Cs2MgSn3Se8 (P212121) by r2SCAN+rVV10 -> calculated E_gap 1.65 eV [measured: band gap = 1.92 eV (orthorhombic)]
TaCrB4 (P6/mmm) by r2SCAN with spin–orbit coupling -> magnetocrystalline anisotropy K -1.21 MJ/m³, MCA energy -0.39 meV per magnetic atom
BaMg4Ga2 (Cmmm) by r²SCAN -> reflectance trough wavelength 480 nm, reflectivity at the dip 59 %
Ti3Mn2Fe (P4/mmm) by r²SCAN -> Im ε_inter at ħω = 3 eV 20, Im ε_inter at ħω = 5 eV 11
RbFePdF6 (P312) by r2SCAN+U -> closest Fe–F contact distance 1.95 Å, closest Pd–F contact distance 2.18 Å, closest Rb–F contact distance 2.81 Å
Sr2CoMoO6 (Fm-3m) by r2SCAN+U -> density of states effective mass for electrons 1.7 mₑ, CB effective density of states at 300 K 5.7e+19 cm^-3, energy difference from the first conduction band to the next with the same spin 0.32 eV, hole effective mass 4.9 mₑ, hole density-of-states effective mass 9.4 mₑ, valence band effective density of states Nv at 300 K 7.2e+20 cm^-3
Sr3Rh2Ge7 (Cmmm) by r²SCAN -> L* value 77, colour parameter a* 1, b* (CIELAB color) 5, CIELAB chroma C* 5
CsSrFe2Br8 (P-1) by r2SCAN+U+rVV10 -> E(VB) − E(VB−1) in the spin channel of the valence-band maximum 0.72 eV
TlMoHCl6 (P1) by r2SCAN+U+rVV10 -> effective electron mass at 15° to the [11−1] direction 1.1 mₑ, effective electron mass at 13° to the [111] direction 2.8 mₑ
C12H20N6O8S2Zn (C2/m) by r2SCAN with spin–orbit coupling -> valence-band spin splitting Δv 0.00 meV, spin-splitting parameter α of the valence band 0.00 eV Å, conduction-band spin splitting Δc 0.00 meV, linear spin-splitting coefficient of the conduction band 0.00 eV Å
La8Au2Al (Imm2) by r²SCAN -> number of 5d electrons per lanthanum atom in filled states 2.3, normalized first moment of the occupied La 5d projected density of states about EF -1.26 eV, number of 4f electrons per lanthanum atom in filled states 0.1, normalized first moment of the occupied La 4f projected density of states about EF -1.05 eV, number of 5d electrons per gold atom in filled states 9.5, normalized first moment of the occupied Au 5d projected density of states about EF -4.91 eV
CoPd6Au (P4/mmm) by r²SCAN -> magnetic moment per atom 0.49 Bohr magnetons per atom